DFT results

According to r2SCAN, ScCoB2 [Pnma] has a colour CIELAB (L*) of 75, a colour CIELAB (a*) of -2, a colour CIELAB (b*) of 2 and a colour CIELAB (C*) of 3. At the r2SCAN level, Sr3Cu2Ga4 [C2/m] shows a colour CIELAB (L*) of 79, a colour CIELAB (a*) of -1, a colour CIELAB (b*) of 3 and a colour CIELAB (C*) of 3. At the r2SCAN level, TmPt2 [Fd-3m] shows a colour CIELAB (L*) of 81, a colour CIELAB (a*) of -6, a colour CIELAB (b*) of -7 and a colour CIELAB (C*) of 9. According to r2SCAN, LaTiIr2Ga [I-4m2] has a colour CIELAB (L*) of 77, a colour CIELAB (a*) of -3, a colour CIELAB (b*) of 0.00 and a colour CIELAB (C*) of 3. At the r2SCAN level, Sr2RhPtZn [Imm2] shows a colour CIELAB (L*) of 73, a colour CIELAB (a*) of 2, a colour CIELAB (b*) of 4 and a colour CIELAB (C*) of 4. At the r2SCAN level, GdCoC2 [Amm2] shows a colour CIELAB (L*) of 69, a colour CIELAB (a*) of -2, a colour CIELAB (b*) of -4 and a colour CIELAB (C*) of 4. According to r2SCAN, Hf6C4P [Cmcm] has a colour CIELAB (L*) of 71, a colour CIELAB (a*) of 2, a colour CIELAB (b*) of -2 and a colour CIELAB (C*) of 2. At the r2SCAN level, ordered Ta0.5Nb0.5O2 [P2/c] shows a colour CIELAB (L*) of 62, a colour CIELAB (a*) of -3, a colour CIELAB (b*) of 12 and a colour CIELAB (C*) of 12. According to r2SCAN, Ni6AlAs [P4/mmm] has a colour CIELAB (L*) of 85, a colour CIELAB (a*) of -1, a colour CIELAB (b*) of 7 and a colour CIELAB (C*) of 7. At the r2SCAN level, Ba2ScSnO6 [Fm-3m] shows a colour CIELAB (L*) of 29, a colour CIELAB (a*) of -4, a colour CIELAB (b*) of -10 and a colour CIELAB (C*) of 11. At the r2SCAN+rVV10 level, UAsTe [P4/nmm] shows a colour CIELAB (L*) of 65, a colour CIELAB (a*) of 2, a colour CIELAB (b*) of -3 and a colour CIELAB (C*) of 3. At the r2SCAN level, HfZrP [Pnma] shows a colour CIELAB (L*) of 76, a colour CIELAB (a*) of 1, a colour CIELAB (b*) of 4 and a colour CIELAB (C*) of 4. At the r2SCAN level, Ta2Ni3Si [R-3m] shows a colour CIELAB (L*) of 77, a colour CIELAB (a*) of 2, a colour CIELAB (b*) of 1 and a colour CIELAB (C*) of 3. At the r2SCAN level, Y2RuGa3 [R-3m] shows a colour CIELAB (L*) of 76, a colour CIELAB (a*) of 3, a colour CIELAB (b*) of 4 and a colour CIELAB (C*) of 5. According to r2SCAN, PdCuZn2 [Fm-3m] has a colour CIELAB (L*) of 93, a colour CIELAB (a*) of 0.00, a colour CIELAB (b*) of 33 and a colour CIELAB (C*) of 33. According to r2SCAN, Nb5Rh4Pd [P4/mmm] has a colour CIELAB (L*) of 84, a colour CIELAB (a*) of -2, a colour CIELAB (b*) of 3 and a colour CIELAB (C*) of 4. According to r2SCAN, Ca2Cu3ZnAl4 [P-4m2] has a colour CIELAB (L*) of 84, a colour CIELAB (a*) of 4, a colour CIELAB (b*) of 7 and a colour CIELAB (C*) of 8. According to r2SCAN, Nb3MoRu [Cmcm] has a colour CIELAB (L*) of 84, a colour CIELAB (a*) of -1, a colour CIELAB (b*) of 0.00 and a colour CIELAB (C*) of 1. At the r2SCAN level, CaPtP [I41md] shows a colour CIELAB (L*) of 72, a colour CIELAB (a*) of -7, a colour CIELAB (b*) of 5 and a colour CIELAB (C*) of 8. At the r2SCAN level, ZrMn4P2 [P42/mnm] shows a colour CIELAB (L*) of 77, a colour CIELAB (a*) of 0.00, a colour CIELAB (b*) of 2 and a colour CIELAB (C*) of 2. According to r2SCAN, La2PdAl3 [R-3m] has a colour CIELAB (L*) of 83, a colour CIELAB (a*) of 0.00, a colour CIELAB (b*) of 1 and a colour CIELAB (C*) of 1. At the r2SCAN level, Cu3TiS4 [P-43m] shows a colour CIELAB (L*) of 66, a colour CIELAB (a*) of 8, a colour CIELAB (b*) of -14 and a colour CIELAB (C*) of 16. According to r2SCAN, Sr2CaAu4Zn3 [P-4m2] has a colour CIELAB (L*) of 85, a colour CIELAB (a*) of 2, a colour CIELAB (b*) of 2 and a colour CIELAB (C*) of 2. According to r2SCAN, CaCuZn [Imm2] has a colour CIELAB (L*) of 87, a colour CIELAB (a*) of -3, a colour CIELAB (b*) of 5 and a colour CIELAB (C*) of 5. At the r2SCAN level, Y2In3 [Cmce] shows a colour CIELAB (L*) of 76, a colour CIELAB (a*) of 0.00, a colour CIELAB (b*) of -2 and a colour CIELAB (C*) of 2. According to r2SCAN, Sr2Cu4GaGe3 [P-4m2] has a colour CIELAB (L*) of 82, a colour CIELAB (a*) of -4, a colour CIELAB (b*) of 28 and a colour CIELAB (C*) of 28. At the r2SCAN level, ZrRhGe [P-62m] shows a colour CIELAB (L*) of 76, a colour CIELAB (a*) of -2, a colour CIELAB (b*) of 0.00 and a colour CIELAB (C*) of 2. According to r2SCAN, YPdAl2 [Cmcm] has a colour CIELAB (L*) of 79, a colour CIELAB (a*) of 2, a colour CIELAB (b*) of 1 and a colour CIELAB (C*) of 2. At the r2SCAN level, Zr2VZn [P4/mmm] shows a colour CIELAB (L*) of 75, a colour CIELAB (a*) of 1, a colour CIELAB (b*) of 1 and a colour CIELAB (C*) of 1. According to r2SCAN+rVV10, Na3PtSb2 [Immm] has a colour CIELAB (L*) of 67, a colour CIELAB (a*) of -5, a colour CIELAB (b*) of -2 and a colour CIELAB (C*) of 5. According to r2SCAN, Ti4MoC4N [R-3m] has a colour CIELAB (L*) of 68, a colour CIELAB (a*) of 2, a colour CIELAB (b*) of -5 and a colour CIELAB (C*) of 6. At the r2SCAN level, α-Mn-type Sc5Re24 shows a colour CIELAB (L*) of 81, a colour CIELAB (a*) of -1, a colour CIELAB (b*) of 1 and a colour CIELAB (C*) of 1.